DFT results

When an O atom (bonded to 1 In and 3 Zn; 2.85 Å from the defect) at an O vacancy holding two H (charge 0; as two H on metals; the missing O was bonded to 1 In, 1 Ga and 1 Zn; nearest metals Zn at 2.1 Å, In at 2.1 Å, Zn at 2.7 Å, Ga at 3.0 Å and Ga at 3.1 Å) in a-InGaZnO4 model prepared by cooling at 3 K/ps is calculated with HSE06 on r2SCAN geometries (remark: such values missed their lab check; a learned potential made the glass), the ¹⁷O C_Q is -2.06 MHz.